Task: estimate the DD-PBE0 on HSE06 geometries result for the V_O–La_Zr center in monoclinic zirconium(IV) oxide [P2_1/c, No. 14] (charge 0, spin 1/2, on the O site with 3 Zr at a mean 2.09 Å, about C1 symmetry, nucleus: Zr with 6 O at 2.03 to 2.28 Å, with the most spin) (remark: hardly checked against measurements for such a metal; much of the isotropic part may be the PAW potential's error; the isotropic part is numerically unsure by about 3 MHz; the orbital term is left out, and may be large; the isotropic part lacks core polarization).
Answer: isotropic ⁹¹Zr hyperfine coupling a -50.6 MHz

Task: estimate the DD-PBE0 on HSE06 geometries result for the N_O–Al_Hf center in hafnium zirconate [Pc, No. 7] (polar orthorhombic phase, Hf and Zr in alternate (001) planes, charge +1, spin 1/2, on the O site with 2 Hf and 1 Zr at a mean 2.11 Å, about C1 symmetry, nucleus: Zr with 6 O at 2.03 to 2.22 Å and 1 N at 2.36 Å, 2.36 Å from the atom with the most spin) (remark: the isotropic part is numerically unsure by about 3 MHz; the isotropic part lacks core polarization).
Answer: isotropic ⁹¹Zr hyperfine coupling a 7.90 MHz